BLYP gives an Au_Ru center in tetragonal RuRhPt2Al4 (space group #99) (1 in 4) (remark: doubtful: it includes the strain energy of another functional's geometry) a substitution energy E_sub of 1.47 eV.
HSE06 gives P substituting for Sb in FrMnSb (space group P4/nmm) (1 in 8) a substitution energy E_sub of -0.07 eV.
BEEF-vdW predicts that Mg substituting for Al in AgAlSSe (space group I212121) (1 in 8) (remark: doubtful: it includes the strain energy of another functional's geometry) has a substitution energy E_sub of 0.59 eV.
HSE06 predicts that a Ni_Ir center in cubic Y2IrRh (space group #225) (1 in 8) has a substitution energy E_sub of 1.21 eV.
MS1 predicts that Be substituting for In in Ti2InN (space group P63/mmc) (1 in 8) (remark: doubtful: it includes the strain energy of another functional's geometry) has a substitution energy E_sub of 0.84 eV.
PBEsol predicts that Hf substituting for Ba (site 1 of 2) in BaTiO3 (space group C2221) (1 in 6) has a substitution energy E_sub of 2.07 eV.
N12 predicts that a Si_Al center (13-fold site) in phi-Mn3Al10 (1 in 20) (remark: doubtful: it includes the strain energy of another functional's geometry) has a substitution energy E_sub of 0.12 eV.
PBEsol gives Hg substituting for Na (site 2 of 2) in Na2CaSnBr6 (space group R3) (1 in 6) a substitution energy E_sub of 3.34 eV.
r2SCAN+D3(BJ) gives a N_S center (site 4 of 4) in hexagonal TaWV2S8 (space group #187) (1 in 24) (remark: doubtful: it includes the strain energy of another functional's geometry) a substitution energy E_sub of 1.84 eV.
PET-OMat-S (machine-learned potential) predicts that an Al_In center (site 1 of 3) in orthorhombic ordered Sc0.2In0.6Ga0.2N (space group #44) (1 in 15) has a substitution energy E_sub of -2.75 eV.
PBEsol gives Ta substituting for In in CdIn2O4 (space group I41/amd) (1 in 8) (remark: doubtful) a substitution energy E_sub of -2.15 eV.
PET-OMat-S (machine-learned potential) gives a Nb_Ta center (14-fold site) in rhombohedral Ta6MnAl6 (space group #166) (1 in 24) (remark: not the ground state) a substitution energy E_sub of -0.11 eV.
r2SCAN+rVV10 gives a Sb_Sn center in tetragonal SrLa2Sn2 (space group #127) (1 in 12) a substitution energy E_sub of -1.00 eV.
r2SCAN+rVV10 predicts that an As_Se center in trigonal ordered GeS0.5Se0.5 (space group #156) (1 in 9) (remark: doubtful: it includes the strain energy of another functional's geometry) has a substitution energy E_sub of 0.53 eV.
MACE-MPA-0 (machine-learned potential) predicts that vanadium on the Nb site (site 1 of 2) in hexagonal NbC (space group #194) (1 in 24) has a substitution energy E_sub of 0.29 eV.
HSE06 gives a Ge_Al center (site 3 of 3) in tetragonal GaAl5P6 (space group #115) (1 in 20) (remark: doubtful: it includes the strain energy of another functional's geometry) a substitution energy E_sub of 2.36 eV.
HSE06 predicts that Ga substituting for Al in Nb6WAl (space group Pm-3) (1 in 4) has a substitution energy E_sub of -0.12 eV.
r2SCAN+SOC gives a Cd_Mg center in monoclinic MgLa2Y (space group #12) (1 in 8) (remark: doubtful: it includes the strain energy of another functional's geometry) a substitution energy E_sub of -0.53 eV.
LDA predicts that a Hg_Zn center in tetragonal ZnBr2 (space group #122) (1 in 10) (remark: doubtful: it includes the strain energy of another functional's geometry) has a substitution energy E_sub of 1.37 eV.
r2SCAN+rVV10 gives a S_O center (site 1 of 2) in rhombohedral BaRh4O8 (space group #166) (1 in 16) a substitution energy E_sub of 0.74 eV.
PET-OMat-S (machine-learned potential) predicts that a Ti_Ta center in monoclinic TaAu4 (space group #12) (1 in 6) has a substitution energy E_sub of -1.59 eV.
BEEF-vdW gives a Mo_Pt center in cubic Ti3Pt (space group #223) (1 in 8) (remark: doubtful: it includes the strain energy of another functional's geometry) a substitution energy E_sub of 2.65 eV.
r2SCAN gives a Cd_Al center (site 2 of 2) in monoclinic ordered In0.6Al0.4As0.4Sb0.6 (space group #8) (1 in 6) a substitution energy E_sub of 0.18 eV.
LDA gives Sb substituting for S (site 2 of 2) in ScIn3S6 (space group R3) (1 in 18) (remark: doubtful: it includes the strain energy of another functional's geometry) a substitution energy E_sub of 2.73 eV.
HSE06 predicts that a S_Cl center in monoclinic ordered Ba2AsCl0.5I0.5 (space group #10) (1 in 4) has a substitution energy E_sub of 1.55 eV.
r2SCAN gives a Pb_Sc center (site 1 of 2) in monoclinic Sc2Se3 (space group #15) (1 in 12) a substitution energy E_sub of 4.77 eV.
PET-OMat-S (machine-learned potential) gives Ag substituting for Cu in IrCuIn4 (space group Fmmm) (1 in 4) a substitution energy E_sub of -0.02 eV.
PBEsol predicts that Ni substituting for Pt (site 2 of 4) in Ti2Pt9Pd (space group P4/mmm) (1 in 18) has a substitution energy E_sub of 0.42 eV.
HSE06 gives a Sb_Zn center (next to 4 Te) in tetragonal ordered ZnS0.2Se0.4Te0.4 (space group #119) (1 in 15) (remark: doubtful: it includes the strain energy of another functional's geometry) a substitution energy E_sub of 3.45 eV.
optB86b-vdW predicts that a La_Sr center in tetragonal SrNi2Si2N (space group #139) (1 in 5) (remark: doubtful: it includes the strain energy of another functional's geometry) has a substitution energy E_sub of -0.80 eV.
PBEsol gives a Pb_Al center in monoclinic Ga5AlAs5Sb (space group #6) (1 in 4) a substitution energy E_sub of 1.75 eV.
HSE06 predicts that an Ag_Al center in TiSi2-type RuAl2 (1 in 16) (remark: doubtful: it includes the strain energy of another functional's geometry) has a substitution energy E_sub of 3.20 eV.